Simulation summary

Ca3Al2P4 [C2/c], electrons by r2SCAN + spin-orbit coupling => S at carrier concentration 1e+18 cm⁻³ and T = 300 K -489 uV/K, S at carrier concentration 1e+19 cm⁻³ and T = 300 K -293 uV/K, S at carrier concentration 1e+20 cm⁻³ and T = 300 K -116 uV/K, S at carrier concentration 1e+21 cm⁻³ and T = 300 K -70 uV/K